Calculations on Ti diffusion along the (21-31) twin boundary in hcp Ru with GGA-PBEsol (remark: the same calculation in r2SCAN missed its lab check) yield a migration energy of the Ti–vacancy pair on Ru sites along [1̄21̄3̄] of 2.22 eV and a migration barrier of the pair of substitutional Ti and a vacancy on Ru sites (in the plane, perpendicular to [-12-1-3]) of 2.22 eV.